When the reaction O-H* + BCl3 + H2O → O-BCl2* + HCl + H2O (first ligand exchange) on α-cristobalite SiO₂(101) at a hydroxyl coverage of 4.9 nm⁻² (one OH per silanol Si) (computational cell spanning 1.63 nm^2) is calculated with r2SCAN+rVV10, the pre-reaction HOMO level of the slab relative to E_vac is -8.31 eV, the slab ε_LUMO referenced to the vacuum level (before reaction) is -1.59 eV, the highest occupied level of the slab relative to the vacuum level after the reaction and removal of any gaseous product is -8.30 eV and the slab LUMO energy relative to vacuum after the reaction step (any gaseous product removed) is -1.67 eV. When the etch step (*N)2SiF2 + HF(g) + NH3(g) → (*N)SiF3 + *NH + NH3(g) (HF breaking the Si-N back bond, with NH3 as the proton's relay; once the site has reacted with 1 HF; the site also has a dative bond to *NH) on amorphous Si₃N₄ substrate covered with NH₂ at 4.3 per nm² and NH at 4.3 per nm² (at the Si that starts bonded to F at 1.64, F at 1.68, N at 1.86, N at 1.96 and N at 1.96 Å, whose 1.86 Å bond breaks, 1.16 nm² cell) is calculated with r2SCAN+rVV10 (remark: one patch of a glass that a learned potential made; one site of one small amorphous model; the surface is metastable, as it has a lower form), the E_HOMO (slab, before reaction, vs. vacuum) is -5.22 eV and the position of the slab's lowest empty level prior to reaction, with the vacuum level set to zero is -1.50 eV.